DFT results

PBE0-D3(BJ) predicts that the gas-phase reaction InH2(NHMe) → InH + MeNH2 has a modulus of the imaginary harmonic frequency of the transition structure of 1256 cm^-1, a r‡(In···H), breaking of 1.792 angstrom, a r‡(In···N), breaking of 2.201 angstrom and a d_TS(N-H), forming bond of 1.639 angstrom.

PBE0-D3(BJ) predicts that the gas-phase reaction Sc(OtBu)3 → Sc(OH)(OtBu)2 + Me2C=CH2 has a modulus of the imaginary harmonic frequency of the transition structure of 1874 cm^-1, a r‡(C···H), breaking of 1.318 angstrom, a r‡(O···C), breaking of 2.020 angstrom and a d_TS(O-H), forming bond of 1.326 angstrom.

PBE0-D3(BJ) predicts that the gas-phase reaction Ir(MeCp)(CO)2 + H2 → IrH(CO)2 + MeCpH has a modulus of the imaginary harmonic frequency of the transition structure of 1155 cm^-1, a transition-state H-H bond length (bond being broken) of 1.162 angstrom, a r‡(Ir···C), breaking of 2.859 angstrom, a d_TS(C-H), forming bond of 1.486 angstrom and a d_TS(Ir-H), forming bond of 1.674 angstrom.

PBE0-D3(BJ) gives the gas-phase reaction Ta(NtBu)(NEt2)3 → Ta(NtBu)H(NEt2)2 + EtN=CHMe a modulus of the imaginary harmonic frequency of the transition structure of 94 cm^-1, a r‡(C···H), breaking of 2.015 angstrom, a r‡(Ta···N), breaking of 2.397 angstrom and a d_TS(Ta-H), forming bond of 1.839 angstrom.

PBE0-D3(BJ) predicts that the gas-phase reaction Al(NMe2)3 + NH3 → Al(NH2)(NMe2)2 + HNMe2 has a modulus of the imaginary harmonic frequency of the transition structure of 1303 cm^-1, a r‡(N···H), breaking of 1.271 angstrom, a r‡(Al···N), breaking of 1.943 angstrom, a d_TS(N-H), forming bond of 1.366 angstrom and a d_TS(Al-N), forming bond of 1.948 angstrom.

PBE0-D3(BJ) gives the gas-phase reaction SeEt2 → SeHEt + C2H4 a modulus of the imaginary harmonic frequency of the transition structure of 856 cm^-1, a r‡(C···H), breaking of 1.321 angstrom, a r‡(Se···C), breaking of 2.681 angstrom and a d_TS(Se-H), forming bond of 1.779 angstrom.

PBE0-D3(BJ) gives the gas-phase reaction TaCl5 + SiH4 → TaHCl4 + SiH3Cl a modulus of the imaginary harmonic frequency of the transition structure of 262 cm^-1, a r‡(Si···H), breaking of 1.702 angstrom, a r‡(Ta···Cl), breaking of 2.533 angstrom, a d_TS(Ta-H), forming bond of 1.848 angstrom and a d_TS(Cl-Si), forming bond of 2.360 angstrom.

PBE0-D3(BJ) predicts that the gas-phase reaction Al(CH3CH(CH2)CH3)2(acac) → Al(CH3CH(CH2)CH3)(acac)(CH3) + CH3CHCH2 (acac: acetylacetonate) has a ν‡ (magnitude of the imaginary frequency) of 384 cm^-1, a length of the breaking C-C bond at the TS of 2.262 angstrom, a d(Al–C) at the transition state for the bond being cleaved of 2.084 angstrom and a d_TS(Al-C), forming bond of 2.191 angstrom.

PBE0-D3(BJ) predicts that the gas-phase reaction SnMe(NMe2)3 → SnHMe(NMe2)2 + MeN=CH2 has a modulus of the imaginary harmonic frequency of the transition structure of 826 cm^-1, a r‡(C···H), breaking of 1.584 angstrom, a r‡(Sn···N), breaking of 2.444 angstrom and a d_TS(Sn-H), forming bond of 1.961 angstrom.

PBE0-D3(BJ) predicts that the gas-phase reaction P(OEt)3 + H2O → P(OH)(OEt)2 + EtOH has a modulus of the imaginary harmonic frequency of the transition structure of 215 cm^-1, a r‡(O···H), breaking of 1.528 angstrom, a r‡(P···O), breaking of 2.094 angstrom, a d_TS(O-H), forming bond of 1.012 angstrom and a d_TS(P-O), forming bond of 1.995 angstrom.

PBE0-D3(BJ) predicts that the gas-phase reaction NiCp2 + H2 → NiCpH + CpH has a modulus of the imaginary harmonic frequency of the transition structure of 990 cm^-1, a transition-state H-H bond length (bond being broken) of 1.176 angstrom, a r‡(Ni···C), breaking of 3.169 angstrom, a d_TS(C-H), forming bond of 1.295 angstrom and a d_TS(Ni-H), forming bond of 1.610 angstrom.

PBE0-D3(BJ) predicts that the gas-phase reaction Ti(OEt)4 + HF → TiF(OEt)3 + EtOH has a modulus of the imaginary harmonic frequency of the transition structure of 403 cm^-1, a r‡(F···H), breaking of 1.126 angstrom, a r‡(Ti···O), breaking of 1.971 angstrom, a d_TS(O-H), forming bond of 1.209 angstrom and a d_TS(Ti-F), forming bond of 2.257 angstrom.